First-principles data

Task: estimate the harmonic transition-state theory on optB88-vdW//rev-vdW-DF2 result for the reaction Ir(CH2CHCH2)3* → Ir(CH2CHCH2)2* + CH2CHCH2* on Ir(111) precovered with 1.9 CH2CHCH2 per nm² (1.61 nm² cell) (remark: the same calculation in rev-vdW-DF2 missed its lab check on clean surfaces' barriers; any barrier to entering the layer is left out; may be too fast, as any rise to the separated fragments isn't counted).
Answer: decadic logarithm of the reactive sticking coefficient at 300 °C in the absence of blocking by the layer -0.2

Task: estimate the LAK on r2SCAN geometries result for an O atom (bonded to 3 Ga; 2.73 Å from the defect) at an O vacancy (charge 0; the missing O was bonded to 1 Ga and 2 Zn; nearest metals Zn at 1.3 Å, Ga at 1.6 Å, Zn at 2.2 Å, Zn at 3.4 Å and Ga at 3.4 Å) in amorphous gallium zinc oxide with an atomic Ga:Zn ratio of 1:2 (remark: such values missed their lab check; a learned potential made the glass).
Answer: nuclear quadrupole coupling constant C_Q of ¹⁷O 4.47 MHz

Task: estimate the LAK on r2SCAN geometries result for SnO2 (P42/mnm) with Mn on 4.17% of the Sn sites (1.1×10²¹ cm⁻³) (periodic array of neutral dopants, at the undoped r2SCAN lattice, no spin-orbit coupling) (remark: not checked against measurements; the conduction band edge is ill-defined).
Answer: doping-induced shift of the lowest majority-spin CBM sublevel 0.034 eV, percentage spectral weight in the lowest-lying majority-spin level of the split conduction band bottom 46 %, shift ΔE of the second-lowest CBM-derived majority-spin level upon doping 0.160 eV and share of spectral weight in the second-lowest sublevel of the split CBM, majority spin 52 %

Q: What does transition-state theory on HSE06-D3(BJ)//r2SCAN+rVV10 with a CCSD(T) cluster correction give for the reaction O-GeF3* + H2O → O-GeF2(OH)* + HF (co-reactant's ligand exchange; following O-H* + GeF4 → O-GeF3* + HF; the grafted Ge is bonded to one O of the surface) on α-cristobalite SiO2(101) with 4.9 single silanols per nm² (1.63 nm² cell) (remark: r2SCAN+rVV10 missed its lab check on barriers; a higher saddle may lie on the way; the products lie above the transition state)?
A: The common logarithm of the reaction rate in s⁻¹ per open site under 1 Torr of reactant gas at 100 °C is 2.2, the common logarithm of the reaction rate in s⁻¹ per open site under 1 Torr of reactant gas at 200 °C is 1.7, the common logarithm of the reaction rate in s⁻¹ per open site under 1 Torr of reactant gas at 300 °C is 1.4, the common logarithm of the reaction rate in s⁻¹ per open site under 1 Torr of reactant gas at 400 °C is 1.2, the log10 of the first-order rate constant in s⁻¹ for barrier crossing from the adsorbed state at 100 °C is 6.7 and the log10 of the first-order rate constant in s⁻¹ for barrier crossing from the adsorbed state at 200 °C is 7.8.

Task: estimate the DFT (r2SCAN) result for O on Se's site next to O on Se's site in 2H-WSe2 (space group P63/mmc) (2H polytype, at the measured lattice, charge 0, D3h symmetry, local vibrational mode: the highest of 4, shared by the defect's O and O).
Answer: E_kin(atom)/E_kin(mode) for the other of the two O atoms in the defect 0.50, fraction of the mode's kinetic energy on one of the two O atoms of the defect 0.49 and angle between the c axis and the displacement of the other of the two O atoms in the defect 0 deg

Q: What does hybrid DFT (HSE06) give for the Zn_Si defect in zinc-blende Si₀.₅Ge₀.₅ (an ordered alloy, net spin 2 μB at charge 0 and 1 μB at charge -1) (remark: the spin is unsure; depends on the cell's size; such energies were too low in their lab check)?
A: The Eem for electron capture at q = 0 (vertical, if radiative) is 0.87 eV, the vertical photoionization energy for electron emission from charge state -1 is 0.97 eV, the vertical emission energy for radiative hole capture at charge state -1 is 0.12 eV and the vertical absorption energy for exciting a valence band electron to the defect at charge 0 is 0.22 eV.

Task: estimate the transition-state theory with Eckart tunneling on PW6B95-D3(BJ)//ωB97X-D3(BJ) (ωB97X-V for some structures) result for the gas-phase ligand exchange Ru(acac)2(CO)2 + AlCl3 → Ru(acac)Cl(CO)2 + Al(acac)Cl2 (acac: acetylacetonate) (remark: not checked against measurements; in ωB97M-V at 300 °C it's limited by collisions, so only an upper bound; overstated, as the saddle lies below the reactants).
Answer: log₁₀[k∞(100 °C)/(cm³ molec⁻¹ s⁻¹)] -9.6, log₁₀[k∞(200 °C)/(cm³ molec⁻¹ s⁻¹)] -9.6, log₁₀[k∞(300 °C)/(cm³ molec⁻¹ s⁻¹)] -9.6 and log₁₀[k∞(400 °C)/(cm³ molec⁻¹ s⁻¹)] -9.5

Q: What does DFT (r2SCAN) give for the Arᵢ defect in zinc-blende cadmium sulfide (space group F-43m)?
A: The Q_Bader(Ar), q = 0 is -0.07 e.

Task: estimate the DFT (PBEsol) result for the band of the Y-O stretch of O bonded to Mo and Y (mixed with the Mo-Cl stretch of Cl bonded to Mo; one mode per cell) at the reacting site after the step O-H* + MoO2Cl2 → O-MoO2Cl* + HCl on hydroxylated bixbyite Y2O3(111), with 3.1 bridging OH per nm² (1.9 nm² cell) (remark: not checked against measurements; the product may have lower forms; rough, from few k-points).
Answer: in-plane IR intensity per cell (x + y) 9.3 km/mol

Task: estimate the r2SCAN+rVV10 result for the ligand transfer O* + Hacac → O-H* + acac*, which hands acac to a top Cu atom (originally bonded to 3 O) on clean CuO(111) slab (1.39 nm² cell) (remark: not checked against measurements; no saddle was found; r2SCAN+rVV10 distorts this crystal's cell; the barrier from the intact adsorbed state is unknown).
Answer: activation barrier relative to the initial state 0.00 eV

Task: estimate the r2SCAN molecular dynamics result for the recoil ejection of H from the surface of Si(110), with one H on each top Si atom (kick 50° from the outward normal at a random open azimuth to the H atom, which has 1 H-Si bond to the surface and is outermost, 1.25 nm² cell at 0 K, one trajectory after a recoil of 4.133 eV).
Answer: normal component of the H kinetic energy after 3.42 fs 0.77 eV, normal component of the H kinetic energy after 10.81 fs 0.06 eV, normal component of the H kinetic energy after 30.18 fs 0.04 eV, normal component of the H kinetic energy after 50.49 fs 0.02 eV and normal component of the H kinetic energy after 79.04 fs 0.01 eV

Q: What does LAK on r2SCAN geometries give for an O atom (bonded to 1 Ga and 3 Zn at 1.88 to 2.06 Å) in amorphous phase of In-Ga-Zn-O with 2:1:2 cation stoichiometry (defect-free, quenched sample 5) (remark: such values missed their lab check; a learned potential made the glass; the sign means little, as η is near 1)?
A: The nuclear quadrupole coupling constant C_Q of ¹⁷O is 2.90 MHz.

Task: estimate the DD-PBE0 on HSE06 geometries result for the C_O-Sn_Ga complex in beta-gallium oxide (space group C2/m) (charge 0, spin 1/2, on the Ga site with 6 O at a mean 2.00 Å and the O site with 3 Ga at a mean 1.87 Å, about Cs symmetry, nucleus: O with 3 Ga at 1.84 to 1.96 Å, 2.75 Å from the atom with the most spin) (remark: this charge is never the stable one).
Answer: isotropic ¹⁷O HFCC -31.4 MHz, ¹⁷O dipolar hyperfine coupling T (A∥ = a_iso + 2T) -7.46 MHz, quadrupolar coupling constant χ of oxygen-17 6.38 MHz and Voronoi spin population of the atom 0.050 electrons

Task: estimate the optB88-vdW//rev-vdW-DF2 result for the reaction Al(C2H5)3(g) + 1/3 [CuI]3(g) → Cu(s) + Al(C2H5)2I(g) + 1/2 C2H4(g) + 1/2 C2H6(g) (remark: this method missed its lab check, putting depositions too far uphill).
Answer: ΔG_rxn (200 °C, each gas at 1 bar) -1.25 eV, ΔG_rxn (300 °C, each gas at 1 bar) -1.32 eV and ΔG_rxn (400 °C, each gas at 1 bar) -1.39 eV

Task: estimate the DD-r2SCAN result for the F_O-Hf_Al complex in alpha-alumina (in its lowest form at each charge) (remark: not checked against measurements).
Answer: relaxation volume of the defect with charge 0 17.7 Å³, formation energy sensitivity to equibiaxial tensile strain in the (001) plane for the defect with charge 0, ∂E_form/∂ε -571 meV/%, strain derivative of the defect formation energy for uniaxial stress along [100] (tensile strain positive), charge state 0, minimum over defect orientations -213 meV/% and dE_f/dε for uniaxial stress ∥ [100] (ε > 0 in tension, q = 0, max. over orientations) -181 meV/%

Task: estimate the hybrid DFT (HSE06) result for the Σ99 (771)[1-10] symmetric tilt grain boundary in rock-salt MgO (remark: not checked against measurements; a lower structure may exist; the work of separation may be too high; may not be converged; may depend on the cell's size).
Answer: work of separation (W_sep) 2.01 J/m²

Task: estimate the RPBE result for Mn diffusion along the Σ5 (310)[001] symmetric tilt grain boundary in fcc Rh (remark: the same calculation in r2SCAN missed its lab check).
Answer: Q = E_f + Em along [001] (E_f = 0 if no defect must form) 1.17 eV, Q = E_f + Em along [1-30] (E_f = 0 if no defect must form) 1.25 eV, activation energy in the easiest direction minus the bulk value -2.16 eV and activation enthalpy of s·δ·Dgb relative to volume diffusion, lowest-energy direction -2.21 eV

Q: What does hybrid DFT (HSE06) give for the O_As-Te_As complex in zinc-blende gallium arsenide (charge +1, spin 1/2, about C1 symmetry, nucleus: As with 4 Ga at 2.42 to 2.46 Å, 2.46 Å from the atom with the most spin) (remark: this charge is never the stable one; the isotropic part lacks core polarization; in a test radical the isotropic part was over 25% off the all-electron value)?
A: The ⁷⁵As isotropic hfcc is 79.0 MHz and the ⁷⁵As anisotropic hyperfine constant b (A∥ = a + 2b) is 16.0 MHz.

Q: What does r2SCAN-D4/SMD//B3LYP-D4 give for HF₂⁻ attack on Si(OSiH₃)(SiH₃)₂–H (molecular model of native silicon oxide) in water with rupture of the Si–H bond (3 further explicit waters, etchant at 1 mol/L, associative path) (remark: this method missed its lab check)?
A: The ΔG‡ at 25 °C (maximum rise in G from the reactants or any prior minimum) is 52.7 kJ/mol and the lg(k/s⁻¹) per bond from Eyring theory at 25 °C and c(etchant) = 1 mol/L is 3.6.

Q: What does rev-vdW-DF2//r2SCAN+rVV10 give for the reaction HCl(g) → Cl(surface) + 1/2 H2(g) on (111) surface of CoSi₂, terminated by a Si-Co-Si trilayer and initially bare, after adsorbing 12.8 Cl per square nanometre (1.10 nm² cell) (remark: not checked against measurements; a rebuilt layer, which a real surface needn't reach)?
A: The ΔEr averaged over coverage from 0 to this value is -0.84 eV.

Task: estimate the DFT (r2SCAN) result for the Cl_O-V_Cu complex in cubic Cu₂O (cuprous oxide) (space group Pn-3m) (charge 0) (remark: such values missed their lab check).
Answer: ΔEB(O 1s) w.r.t. perfect bulk (initial-state approx., 1 atom, 2.3 Å from defect center) -1.18 eV and O 1s ΔBE (initial state, defective minus perfect crystal, 2-atom average at 3.4 Å from the defect center) 0.03 eV

Q: What does r2SCAN+rVV10 give for the band of the bend of CH bonded to two C and Ru (the 4th highest in wavenumber of 4 such; 2 modes per cell) at the reacting site after the step Cu(acac)2 → Cu(acac)* + acac* on bare ruthenium (0001) substrate (1.0 nm² cell) (remark: not checked against measurements; the product may have lower forms)?
A: The integrated IR absorption intensity per cell, polarised along the surface normal is 4.6 km/mol.

Q: What does HSE06 (partly with r2SCAN force constants) + T-matrix and Boltzmann transport give for the Fe_Si defect in beta-silicon carbide (charge +2, 2 unpaired electrons, no free-carrier scattering, 1e20 defects/cm³) (remark: the same calculation in r2SCAN missed its lab check on dopants that give free carriers; leaves out scattering by the defect's spin or reorientation; may not be converged in the phonon mesh; from a small supercell, whose images affect the defect strongly)?
A: The lattice thermal conductivity at 300 K with defect scattering from the mass difference only is 337 W/m·K.

Q: What does HSE06 on r2SCAN geometries give for 4H-SiC (P63mc) doped with sulfur to 3.0×10²¹ cm⁻³ (6.25% of the silicon sites) (periodic array of neutral dopants, site beside 4 C (quasi-cubic), at the undoped r2SCAN lattice, site symmetry m, no spin-orbit coupling) (remark: not checked against measurements)?
A: The change in energy with doping of the lowest level arising from valence band edge splitting is -0.076 eV, the VBM spectral weight (lowest split component) is 44 %, the doping-induced shift of the second-lowest sublevel of the split valence band edge is 0.151 eV and the Bloch spectral weight of the second level of the split VBM in order of increasing energy is 37 %.